Simulation summary

We ran r2SCAN on CsMgPO4·6H2O in F-43m and found that its elastic modulus c11 is 53.9 GPa, its elastic modulus c12 is 47.6 GPa and its elastic modulus c44 is 0.9 GPa.